DFT results

[r2SCAN molecular dynamics] fluorinated monoclinic HfO2(001), with 7.6 bridging F per nm², recoil ejection of Hf from the surface, kick 25° from the outward normal at a random open azimuth to the Hf atom, which has 4 Hf-O and 2 Hf-F bonds to the surface and lies 1.13 Å below the highest atom, 1.06 nm² cell at 0 K, one trajectory after a recoil of 30.67 eV (remark: may be off, as the trajectory didn't conserve energy well): increase in potential energy at t = 288.87 fs = 16.27 eV, increase in potential energy at t = 322.61 fs = 17.61 eV, increase in potential energy at t = 375.05 fs = 19.15 eV
[r2SCAN molecular dynamics] Si(100)-(2×1), with one Br on each dimer atom, one impact of a neutral 5 eV Cl atom, incident along the normal, aimed at a point 0.1 Å from the highest Si atom, on a line that passes 0.77 Å from Br 2.1 Å above the top and 0.10 Å from Si at the top, slab at 0 K, depths below the host's highest atom, negative above it (remark: one trajectory, not a mean): increase in potential energy at t = 1.3 fs = -0.29 eV, increase in potential energy at t = 13 fs = -0.35 eV, increase in potential energy at t = 24.7 fs = -0.32 eV, increase in potential energy at t = 36.7 fs = 0.91 eV, increase in potential energy at t = 45.6 fs = 2.95 eV, increase in potential energy at t = 57.5 fs = 1.08 eV